Relaxed structures from a DFT study of Cu on Ga's site at the As core of the Frank partial of vacancy type in GaAs (F-43m)

They can include metastable forms and reference structures, such as a clean host or a free molecule. Learned potentials proposed many of the starting structures, and made any amorphous part.

The defect in the dipole's cell (As308CuGa307, charge +1, net moment 1 μB), relaxed in r2SCAN:
616
Lattice="21.3215 -21.2769 -1.8854 20.0624 21.2769 1.9412 0 0 16.0337" pbc="T T T"
As 23.963 -11.872 0.048
Ga 26.283 -11.044 0.023
As 26.286 -8.586 0.031
Ga 21.695 -7.747 0.048
Ga 28.537 -7.629 0.001
As 33.07 -7.48 0.03
Ga 7.858 -6.635 0.042
As 21.705 -5.301 0.046
As 28.511 -5.219 0.019
Ga 24.008 -4.542 0.037
As 7.899 -4.167 0.03
Ga 30.553 -3.892 0.033
Ga 10.261 -3.612 -0.039
Ga 3.335 -2.956 0.031
As 24.105 -2.108 0.032
Ga 29.547 -1.704 0.034
Ga 26.371 -1.227 0.018
As 3.473 -0.474 0.044
As 37.701 -0.352 0.049
As 19.095 -18.334 0.092
Ga 21.481 -17.573 0.094
As 21.576 -15.109 0.071
Ga 23.935 -14.335 0.056
Ga 16.94 -14.086 0.072
As 16.993 -11.617 0.061
Ga 19.34 -10.937 0.061
Ga 12.428 -10.394 0.075
As 19.372 -8.486 0.055
As 12.442 -7.938 0.084
Ga 14.812 -7.39 0.059
Ga 35.268 -6.269 0.051
As 14.849 -4.961 0.063
Ga 17.193 -4.323 0.064
As 35.273 -3.74 0.05
Ga 37.629 -2.849 0.056
As 17.256 -1.904 0.083
Ga 19.572 -1.168 0.068
Ga 12.608 -0.578 0.082
Cu 11.052 3.952 0.394
As 12.579 1.802 0.891
Ga 9.547 7.435 1.73
As 9.567 9.931 1.847
Ga 7.423 3.561 1.947
As 7.386 6.14 1.926
As 14.107 7.661 1.946
Ga 11.683 11.302 1.906
Ga 27.466 -14.302 2.008
As 27.474 -11.801 2.028
Ga 29.698 -10.665 1.973
As 29.767 -8.194 2.013
Ga 25.146 -7.767 2.037
Ga 31.89 -6.801 2.032
As 25.147 -5.315 2.041
Ga 27.41 -4.396 2.024
As 31.887 -4.288 2.037
Ga 13.717 -4.099 2.046
As 4.487 -3.838 2.031
Ga 6.871 -3.171 2.036
Ga 34.049 -2.938 2.046
As 27.727 -1.963 2.029
As 13.694 -1.69 2.028
Ga 23.01 -1.249 2.047
As 7.132 -0.67 2.022
As 34.06 -0.306 2.04
Ga 4.787 0.316 2.021
Ga 31.871 0.996 2.03
As 23.018 1.179 2.042
Ga 25.322 1.954 2.033
As 4.984 2.811 2.008
As 32.155 3.48 2.021
Ga 34.537 4.039 2.022
As 25.315 4.362 2.023
As 18.54 4.537 2.036
Ga 27.658 4.933 2.02
Ga 20.835 5.314 2.023
As 34.648 6.528 2.011
As 27.731 7.366 2.005
As 20.852 7.751 1.995
Ga 30.108 7.871 2.007
Ga 23.168 8.487 1.998
Ga 16.348 8.591 1.975
As 30.124 10.329 1.998
As 23.188 10.929 1.983
As 16.31 11.029 1.957
Ga 25.528 11.609 1.989
Ga 18.614 11.871 1.967
As 25.556 14.056 1.977
As 18.631 14.325 1.957
Ga 20.97 15.107 1.966
As 21.03 17.566 1.959
As 22.674 -18.401 2.099
Ga 17.927 -17.478 2.093
As 25.119 -15.147 2.058
As 18.054 -14.995 2.08
Ga 20.416 -14.266 2.075
As 20.471 -11.801 2.066
As 13.545 -11.326 2.069
Ga 22.808 -11.038 2.054
Ga 15.897 -10.71 2.073
As 22.834 -8.579 2.052
As 15.922 -8.262 2.072
As 8.954 -7.559 2.052
Ga 18.268 -7.618 2.065
Ga 11.304 -6.96 2.058
As 18.298 -5.181 2.066
As 11.313 -4.473 2.058
Ga 20.614 -4.452 2.058
As 20.702 -2.016 2.057
Ga 16.086 -1.071 2.064
Ga 38.938 0.461 2.051
As 16.267 1.322 2.062
Ga 18.54 2.11 2.052
Ga 13.971 5.279 2.188
As 11.572 4.758 2.685
As 12.772 1.521 3.377
As 10.846 6.904 3.714
Ga 12.9 8.284 3.921
As 12.89 10.712 3.932
As 15.143 14.25 3.946
As 17.492 17.601 3.949
As 19.953 20.88 3.949
Ga 26.275 -11.044 4.035
As 26.282 -8.585 4.042
As 12.445 -7.925 4.041
Ga 28.521 -7.605 4.015
As 33.068 -7.468 4.044
As 28.503 -5.203 4.031
Ga 30.553 -3.889 4.038
As 35.272 -3.735 4.05
Ga 3.338 -2.957 4.026
As 17.255 -1.901 4.045
Ga 29.546 -1.703 4.016
Ga 19.572 -1.162 4.046
As 3.479 -0.473 3.999
Ga 1.145 0.403 3.995
As 30.533 0.497 4.039
Ga 35.351 0.52 4.036
Ga 21.891 2.026 4.038
Ga 15.095 2.127 4.001
As 35.61 3.054 4.032
Ga 3.748 3.653 3.98
As 28.74 4.118 4.043
As 21.931 4.459 4.03
Ga 31.126 4.484 4.038
Ga 24.237 5.199 4.039
As 31.212 6.943 4.017
Ga 33.574 7.489 4.019
As 24.282 7.628 4.001
As 17.453 7.789 3.997
Ga 26.62 8.283 3.987
Ga 19.75 8.597 4.004
As 26.644 10.716 3.986
As 19.751 11.041 3.978
Ga 29.017 11.257 3.999
Ga 15.129 11.775 3.956
Ga 22.077 11.802 3.985
As 22.112 14.256 3.973
Ga 24.464 14.969 3.983
Ga 17.46 15.133 3.958
Ga 19.858 18.404 3.958
As 19.097 -18.334 4.099
Ga 21.482 -17.574 4.099
As 21.576 -15.111 4.081
Ga 23.933 -14.337 4.066
Ga 16.94 -14.09 4.086
As 23.958 -11.873 4.058
As 16.995 -11.621 4.083
Ga 19.343 -10.938 4.075
Ga 12.435 -10.381 4.057
As 19.374 -8.486 4.074
Ga 21.7 -7.749 4.063
Ga 14.809 -7.357 4.074
Ga 7.853 -6.633 4.058
Ga 35.268 -6.262 4.058
As 21.709 -5.303 4.066
As 14.835 -4.918 4.071
Ga 24.014 -4.546 4.053
Ga 17.189 -4.32 4.065
As 7.888 -4.161 4.061
Ga 37.628 -2.846 4.063
As 24.106 -2.111 4.058
Ga 26.375 -1.237 4.051
Ga 12.679 -0.806 4.07
As 37.699 -0.349 4.053
Ga 8.211 0.104 4.132
As 26.404 1.145 4.053
As 19.595 1.268 4.066
As 8.552 2.597 4.056
As 15.209 4.508 4.102
Ga 17.471 5.362 4.054
Ga 10.255 -3.644 4.161
Ga 11.026 3 4.288
As 10.327 -1.216 4.776
Ga 28.616 1.829 4.804
Ga 9.515 7.372 5.784
As 9.581 9.898 5.832
As 7.33 6.156 5.899
Ga 11.679 11.316 5.927
Ga 27.473 -14.302 6.047
As 27.479 -11.801 6.037
Ga 29.701 -10.662 5.963
As 29.769 -8.19 6.007
Ga 31.886 -6.782 6.041
Ga 27.419 -4.402 6.049
As 31.884 -4.27 6.047
As 4.457 -3.844 6.039
As 27.752 -1.97 6.05
As 34.122 -0.334 6.049
Ga 4.644 0.343 6.024
Ga 31.931 0.873 6.041
Ga 25.224 1.913 6.044
As 4.936 2.826 5.995
As 32.152 3.416 6.031
Ga 7.352 3.613 6.007
Ga 34.523 4.029 6.035
As 25.351 4.343 6.027
Ga 27.68 5.065 6.024
Ga 20.848 5.307 6.04
As 34.647 6.52 6.027
As 13.995 7.516 5.956
As 27.716 7.463 6.012
As 20.876 7.747 6.001
Ga 30.11 7.89 6.015
Ga 16.26 8.52 5.989
Ga 23.187 8.491 6.004
As 30.132 10.345 6.006
As 23.194 10.931 5.991
As 16.28 10.981 5.966
Ga 25.537 11.592 5.997
Ga 18.592 11.848 5.977
As 25.558 14.044 5.989
As 18.62 14.309 5.965
Ga 20.963 15.1 5.973
As 21.029 17.562 5.962
As 22.671 -18.4 6.109
Ga 17.929 -17.48 6.102
As 25.122 -15.143 6.074
As 18.058 -14.998 6.091
Ga 20.419 -14.267 6.087
As 20.475 -11.803 6.078
As 13.535 -11.298 6.077
Ga 22.813 -11.04 6.068
Ga 15.889 -10.693 6.086
As 22.84 -8.581 6.066
As 15.907 -8.237 6.091
Ga 25.153 -7.769 6.054
As 8.969 -7.566 6.059
Ga 18.258 -7.607 6.077
Ga 11.351 -7.08 6.071
As 25.154 -5.318 6.056
As 18.277 -5.169 6.082
As 11.401 -4.65 6.072
Ga 20.596 -4.448 6.068
Ga 13.74 -4.016 6.077
Ga 6.821 -3.165 6.061
Ga 34.064 -2.949 6.055
As 20.65 -2.012 6.073
As 13.865 -1.576 6.055
Ga 22.969 -1.254 6.058
Ga 16.215 -1.037 6.064
As 6.904 -0.632 6.079
Ga 38.946 0.46 6.059
As 22.94 1.174 6.057
As 16.143 1.366 6.07
Ga 18.458 2.12 6.054
As 18.552 4.545 6.066
Ga 14.018 5.077 6.129
As 12.052 3.518 6.504
As 10.354 -1.181 7.298
Ga 28.617 1.832 7.276
As 10.661 6.925 7.838
Ga 12.667 -0.496 7.897
Ga 12.834 8.21 7.946
As 12.869 10.666 7.937
Ga 28.548 -7.639 8.043
As 7.904 -4.161 8.042
Ga 10.263 -3.605 7.97
Ga 3.341 -2.951 8.044
Ga 26.369 -1.231 8.039
Ga 8.315 0.211 7.952
Ga 1.143 0.404 8.032
As 30.532 0.497 8.04
As 26.404 1.151 8.035
As 35.613 3.051 8.039
Ga 3.739 3.66 7.994
As 28.739 4.128 8.014
As 21.944 4.458 8.042
Ga 31.127 4.488 8.019
Ga 24.248 5.197 8.016
As 31.213 6.948 8.018
Ga 33.572 7.509 8.024
As 24.282 7.628 8.014
As 17.474 7.809 7.985
Ga 26.62 8.281 8.033
Ga 19.77 8.605 7.994
As 26.642 10.714 8.012
As 19.758 11.047 7.983
Ga 29.013 11.255 8.009
Ga 15.109 11.762 7.959
Ga 22.083 11.805 7.991
As 15.135 14.246 7.953
As 22.109 14.257 7.981
Ga 24.458 14.965 7.986
Ga 17.456 15.132 7.964
As 17.494 17.603 7.956
Ga 19.866 18.407 7.964
As 19.978 20.885 7.955
As 19.097 -18.335 8.108
Ga 21.483 -17.572 8.113
As 21.58 -15.109 8.092
Ga 23.939 -14.334 8.085
Ga 16.943 -14.085 8.093
As 23.968 -11.872 8.072
As 16.996 -11.615 8.086
Ga 26.29 -11.047 8.057
Ga 19.343 -10.935 8.081
Ga 12.432 -10.382 8.093
As 26.293 -8.59 8.056
As 19.373 -8.482 8.078
As 12.44 -7.921 8.104
Ga 21.698 -7.747 8.069
As 33.063 -7.458 8.05
Ga 14.795 -7.319 8.095
Ga 7.863 -6.632 8.057
Ga 35.267 -6.261 8.07
As 21.704 -5.3 8.069
As 28.52 -5.227 8.05
As 14.809 -4.862 8.114
Ga 24.009 -4.542 8.058
Ga 17.173 -4.296 8.087
Ga 30.557 -3.891 8.06
As 35.273 -3.735 8.067
Ga 37.63 -2.847 8.072
As 24.1 -2.107 8.057
As 17.216 -1.874 8.117
Ga 29.548 -1.705 8.056
Ga 19.544 -1.154 8.09
As 3.479 -0.466 8.053
As 37.701 -0.35 8.065
Ga 35.353 0.518 8.062
As 19.555 1.276 8.071
Ga 21.863 2.025 8.067
Ga 15.05 2.143 8.116
As 8.541 2.853 8.055
As 15.215 4.536 8.145
Ga 17.473 5.391 8.077
Ga 10.581 4.473 8.199
As 12.648 1.903 8.327
Ga 9.443 7.583 9.826
As 14.105 7.658 9.939
As 9.521 10.033 9.9
Ga 11.679 11.333 9.932
Ga 27.412 -4.396 10.047
As 4.494 -3.828 10.047
Ga 6.881 -3.165 10.046
As 27.729 -1.964 10.049
As 7.154 -0.649 10.027
Ga 4.788 0.319 10.032
Ga 31.874 0.995 10.047
Ga 25.306 1.956 10.049
As 4.918 2.822 10.02
As 32.156 3.48 10.038
Ga 7.292 3.631 10.023
Ga 34.539 4.039 10.04
As 25.313 4.364 10.043
Ga 27.656 4.936 10.038
Ga 20.865 5.317 10.047
As 7.335 6.195 9.961
As 34.65 6.529 10.029
As 27.732 7.37 10.023
As 20.863 7.755 10.012
Ga 30.11 7.876 10.025
Ga 23.177 8.491 10.015
Ga 16.353 8.597 9.982
As 30.128 10.336 10.016
As 23.195 10.934 10
As 16.308 11.035 9.968
Ga 25.534 11.614 10.005
Ga 18.616 11.876 9.982
As 25.562 14.062 9.994
As 18.632 14.329 9.972
Ga 20.973 15.111 9.983
As 21.033 17.57 9.974
As 22.667 -18.403 10.123
Ga 17.93 -17.481 10.111
As 25.12 -15.147 10.096
As 18.058 -15 10.097
Ga 20.419 -14.269 10.096
Ga 27.468 -14.302 10.088
As 20.474 -11.804 10.084
As 27.476 -11.802 10.073
As 13.545 -11.319 10.086
Ga 22.811 -11.04 10.076
Ga 15.893 -10.69 10.088
Ga 29.706 -10.679 10.076
As 22.837 -8.582 10.07
As 15.913 -8.232 10.087
As 29.773 -8.204 10.07
Ga 25.149 -7.769 10.06
Ga 18.263 -7.601 10.082
As 8.964 -7.543 10.07
Ga 11.313 -6.928 10.077
Ga 31.894 -6.805 10.069
As 25.15 -5.317 10.059
As 18.282 -5.161 10.086
As 11.31 -4.43 10.08
Ga 20.602 -4.442 10.074
As 31.891 -4.291 10.063
Ga 13.677 -3.895 10.096
Ga 34.05 -2.939 10.067
As 20.679 -2.004 10.077
As 13.584 -1.418 10.102
Ga 22.992 -1.243 10.064
Ga 16.032 -1.028 10.104
As 34.062 -0.306 10.058
Ga 38.939 0.461 10.068
As 22.996 1.184 10.062
As 16.172 1.362 10.113
Ga 18.474 2.119 10.086
As 18.577 4.545 10.066
Ga 14.049 5.268 10.142
As 11.599 4.786 10.489
As 10.855 6.877 11.673
Ga 12.902 8.284 11.917
As 12.889 10.712 11.94
Ga 3.339 -2.956 12.044
Ga 29.548 -1.702 12.038
As 3.48 -0.473 12.013
Ga 1.144 0.401 12.011
As 35.612 3.053 12.049
Ga 3.734 3.654 12.03
As 31.214 6.947 12.034
Ga 33.576 7.494 12.035
As 24.284 7.632 12.02
As 17.465 7.814 12.007
Ga 26.623 8.289 12.006
Ga 19.762 8.61 12.016
As 26.65 10.724 12.004
As 19.758 11.053 11.993
Ga 29.024 11.27 12.016
Ga 15.128 11.777 11.97
Ga 22.084 11.81 12
As 15.143 14.252 11.961
As 22.118 14.264 11.989
Ga 24.471 14.976 11.999
Ga 17.461 15.134 11.974
As 17.493 17.603 11.965
Ga 19.86 18.405 11.974
As 19.955 20.882 11.963
As 19.097 -18.337 12.119
Ga 21.483 -17.578 12.128
As 21.576 -15.114 12.104
Ga 23.934 -14.341 12.1
Ga 16.939 -14.092 12.098
As 23.957 -11.876 12.083
As 16.994 -11.622 12.087
Ga 26.272 -11.046 12.071
Ga 19.341 -10.937 12.087
Ga 12.437 -10.372 12.074
As 26.28 -8.586 12.066
As 19.373 -8.486 12.082
As 12.442 -7.911 12.057
Ga 21.698 -7.748 12.075
Ga 28.516 -7.6 12.052
As 33.078 -7.494 12.067
Ga 14.795 -7.309 12.078
Ga 7.853 -6.63 12.074
Ga 35.27 -6.271 12.079
As 21.707 -5.302 12.073
As 28.502 -5.199 12.057
As 14.807 -4.851 12.078
Ga 24.011 -4.543 12.064
Ga 17.172 -4.294 12.088
As 7.883 -4.157 12.079
Ga 30.554 -3.888 12.06
As 35.275 -3.741 12.068
Ga 37.629 -2.848 12.081
As 24.103 -2.108 12.067
As 17.218 -1.872 12.076
Ga 26.371 -1.231 12.061
Ga 19.544 -1.149 12.066
As 37.7 -0.351 12.07
As 30.535 0.498 12.055
Ga 35.352 0.518 12.053
As 26.405 1.15 12.061
As 19.552 1.282 12.097
Ga 21.861 2.029 12.059
Ga 15.081 2.196 12.114
As 8.41 2.61 12.053
Ga 10.78 3.213 12.096
As 28.742 4.123 12.06
As 21.93 4.462 12.063
Ga 31.128 4.486 12.055
As 15.239 4.566 12.105
Ga 24.238 5.201 12.064
Ga 17.5 5.393 12.065
Ga 10.248 -3.633 12.19
Ga 8.201 0.094 12.163
Ga 12.647 -0.664 12.335
As 12.702 1.771 12.509
As 10.303 -1.219 12.847
Ga 28.619 1.831 12.814
As 7.376 6.108 13.945
Ga 9.652 7.177 13.906
As 9.639 9.777 13.887
Ga 29.729 -10.706 13.978
As 29.777 -8.222 14.023
Ga 4.633 0.335 14.047
As 4.938 2.812 14.029
As 32.153 3.416 14.046
As 25.354 4.346 14.048
Ga 27.682 5.068 14.043
As 34.647 6.52 14.041
As 27.718 7.467 14.03
As 14.011 7.566 13.955
As 20.869 7.747 14.019
Ga 30.112 7.895 14.031
Ga 16.27 8.54 13.999
Ga 23.182 8.49 14.023
As 30.135 10.351 14.023
As 23.193 10.931 14.007
As 16.287 10.995 13.98
Ga 11.687 11.277 13.959
Ga 25.536 11.593 14.013
Ga 18.597 11.855 13.994
As 25.558 14.046 14.006
As 18.623 14.314 13.981
Ga 20.965 15.102 13.99
As 21.031 17.564 13.979
As 22.68 -18.403 14.136
Ga 17.926 -17.481 14.119
As 25.14 -15.153 14.096
As 18.053 -14.999 14.105
Ga 20.413 -14.268 14.102
Ga 27.505 -14.326 14.072
As 20.47 -11.804 14.092
As 27.49 -11.818 14.056
As 13.534 -11.3 14.09
Ga 22.805 -11.038 14.083
Ga 15.89 -10.701 14.085
As 22.834 -8.579 14.079
As 15.909 -8.248 14.072
Ga 25.144 -7.763 14.068
As 8.966 -7.566 14.077
Ga 18.259 -7.611 14.084
Ga 11.348 -7.08 14.092
Ga 31.889 -6.801 14.057
As 25.149 -5.313 14.068
As 18.281 -5.174 14.082
As 11.399 -4.651 14.096
Ga 20.598 -4.449 14.076
Ga 27.41 -4.387 14.061
As 31.888 -4.285 14.064
Ga 13.74 -4.02 14.132
As 4.448 -3.852 14.058
Ga 6.81 -3.172 14.079
Ga 34.065 -2.955 14.072
As 20.654 -2.013 14.074
As 27.748 -1.959 14.059
Ga 22.972 -1.254 14.066
Ga 16.196 -1.017 14.116
As 6.883 -0.652 14.098
As 34.122 -0.338 14.066
Ga 38.947 0.458 14.076
Ga 31.933 0.873 14.056
As 22.946 1.174 14.06
Ga 25.228 1.916 14.052
Ga 18.437 2.123 14.114
Ga 7.372 3.564 14.131
Ga 34.524 4.029 14.051
As 18.523 4.55 14.101
Ga 13.959 5.138 14.068
Ga 20.826 5.308 14.069
As 13.854 -1.586 14.219
As 16.11 1.388 14.177
As 11.956 3.66 14.195
Ga 28.619 1.833 15.286
As 10.304 -1.174 15.369
As 10.89 6.525 15.907
Ga 8.241 0.247 15.985
As 26.407 1.154 16.045
Ga 3.76 3.646 16.032
As 28.741 4.127 16.029
Ga 31.128 4.487 16.034
Ga 24.242 5.198 16.035
As 31.213 6.947 16.034
Ga 33.571 7.507 16.039
As 24.278 7.628 16.032
As 17.45 7.791 16.004
Ga 12.818 8.144 15.973
Ga 19.748 8.591 16.012
As 12.882 10.621 15.959
As 26.64 10.713 16.029
As 19.749 11.037 16
Ga 29.011 11.255 16.026
Ga 15.107 11.746 15.98
Ga 22.074 11.796 16.008
As 15.138 14.235 15.972
As 22.103 14.249 15.998
Ga 24.451 14.958 16.004
Ga 17.456 15.128 15.982
As 17.494 17.6 15.973
Ga 19.866 18.406 15.982
As 19.98 20.883 15.973
Ga 1.142 0.402 16.053
As 30.532 0.498 16.054
Ga 35.352 0.516 16.078
As 19.6 1.263 16.079
Ga 21.894 2.023 16.077
As 8.706 2.738 16.055
As 35.611 3.05 16.055
As 21.938 4.457 16.061
Ga 17.373 5.365 16.096
Ga 26.618 8.28 16.051
Ga 14.965 2.156 16.242
As 15.074 4.552 16.158
